First-principles data

crystal  system  functional  remark  electron affinity χ [eV]
InS (indium monosulfide)  atomically thin sheet  revTPSS  -  4.40
Ta2NiS5 (tantalum nickel sulfide)  atomically thin sheet  DFT (r2SCAN)  -  5.43
GeSn3O4  atomically thin sheet  DFT-PBE  -  2.83
Mo3S5Se  atomically thin sheet  DFT-PBEsol  doubtful  3.95
Pt3TeSSe4  atomically thin sheet  DFT-PBE  doubtful  4.61
InCl3 (indium(III) chloride)  atomically thin sheet, with the lattice vectors of InBr3  DFT-PBEsol  -  4.68
CuInP2Se6 (CIPSe)  atomically thin sheet  DFT-PBEsol  -  4.46
HfZrS4 (hafnium zirconium sulfide)  atomically thin sheet, uniaxial Δa/a0 = +3.6% at fixed transverse dimensions, with a the shortest lattice vector  DFT-PBE  -  5.15
ZnSn2O3 (zinc tin oxide)  atomically thin sheet  DFT-PBE  -  2.89
SnO (tin monoxide)  atomically thin sheet  DFT-PBE  -  2.40
PbSb2Te4  atomically thin sheet  DFT (r2SCAN)  -  4.28
SnSe2  sheet  DFT (LDA)  -  5.44
Ge2CO2  sheet, -1.5% biaxial strain in its plane  PBE0@PBE  -  4.88
BiSbSe2Te  atomically thin sheet, biaxial in-plane strain ε = +0.75%  DFT (LDA)  -  5.04
Zr3Cl4F2  sheet, +1.5% uniaxial strain in its plane, at right angles to a shortest lattice vector, other dimensions held  HSE06@PBE  -  2.45
SnS2 (tin disulfide)  atomically thin sheet  DFT (LDA)  -  5.40
GeSSe  sheet, -2% biaxial strain in its plane  HSE06+D3(BJ)  doubtful  5.54
BiSbSTe2  sheet  DFT-PBE  -  4.43
W3S4Se2  atomically thin sheet, biaxial in-plane strain ε = +3%  hybrid DFT (HSE06)  doubtful  3.81
CdCl2 (cadmium chloride)  atomically thin sheet, biaxial in-plane strain ε = +1.6%  LAK  -  3.96
GeBiInTe4  atomically thin sheet, uniaxially strained by -1.2% along a shortest lattice vector  PW91  doubtful: the cells may differ in a second way, such as a distortion that only some of them made, so their differences needn't come from the stated change  4.92
WMoS2Te2  atomically thin sheet, biaxial in-plane strain ε = +1%  DFT (LDA)  -  4.25
WO2  sheet  HSE06@PBE  -  4.59
GeSc2Se4  atomically thin sheet, biaxial in-plane strain ε = +1.5%  DFT (r2SCAN)  doubtful  4.92
ZnTeO4  atomically thin sheet  DFT-PBEsol  -  6.05
S3Br  atomically thin sheet  r2SCAN+D3(BJ)  -  5.15
H2MnO2  atomically thin sheet  hybrid DFT (HSE06)  -  1.44
BiSb3Se3Te3  atomically thin sheet, uniaxially strained in-plane by +3%, normal to a shortest lattice vector, remaining dimensions unchanged  PBE+D3(BJ)  doubtful  4.98
Ge2PBr  atomically thin sheet, uniaxial Δa/a0 = +2.4% at fixed transverse dimensions, with a the shortest lattice vector  DFT (LDA)  -  4.91
GaS (gallium(II) sulfide)  atomically thin sheet, biaxial in-plane strain ε = -1.5%  DFT-PBEsol  -  3.64
In5GaSe6 (indium gallium selenide)  atomically thin sheet  HSE06@PBE  doubtful  4.01
SnPtS2Se2  atomically thin sheet, biaxial in-plane strain ε = -1.2%  HSEsol  doubtful  4.86